Computed values

At the r2SCAN+rVV10 level, BrCl₃Ge₄O₄Zn₂ (No. 1) (remark: doubtful) shows a hole conductivity effective mass (directional harmonic mean) of 1.374 m₀. According to MACE-MPA-0 (machine-learned potential), OSr₂Te(110) (No. 63) (4.1 Å slab) has an E_surf of 0.49 J/m². At the r2SCAN+D4+SOC level, neutral Al on the Zn site (Al_Zn) in AlGaSe₃TeZn (No. 1) (35-atom cell, chemical potentials of the pure elements) (remark: doubtful: it includes the strain energy of another functional's geometry) shows an energy of formation of 1.23 eV. At the HSE06+D3(BJ) level, Ga₂SSe (No. 8) shows a bulk modulus of 39 GPa. According to PET-OMat-S (machine-learned potential), a Re-on-Mn substitution (Re_Mn) in FeMnNi₅Pt (No. 47) (1 of 4 replaced) has a substitution energy E_sub of 0.88 eV. At the r²SCAN level, a Ga-on-Cd substitution (Ga_Cd) (site 1 of 5) in Cd₅S₅TeZn (No. 156) (1 of 20 replaced) (remark: doubtful: the moment doesn't fit the electron count, so bands are partly filled on this k-mesh) shows a theoretical HOMO-LUMO gap of 0.000 eV. At the GGA-PBEsol level, LaSnZr₂(001) (No. 63) (6.6 Å slab) shows a density of states within about 0.2 eV of the Fermi energy of 1.385 states/eV per atom. According to r2SCAN+SOC, a neutral B interstitial in BaNi2Ga2 (Cmcm) (30-atom cell, from the pure elements) (remark: doubtful: it includes the strain energy of another functional's geometry) has an energy of formation of 0.29 eV.